ωB97X-D3(BJ) predicts that gaseous HfCl3(OSiMe3)⁺ (doublet, cation of: trichloro(trimethylsiloxo)hafnium) has a Hirshfeld spin population on the trimethylsiloxo ligand of 0.99.